DFT results

[PBEsol] MnFeNi6 in P4/mmm, +1% biaxial strain in the (001) plane: strain perpendicular to the (001) plane = -1.114 %
[PBEsol] CsKH2F4 in I422, no. 97, +0.8% (001) biaxial strain: strain perpendicular to the (001) plane = -0.560 %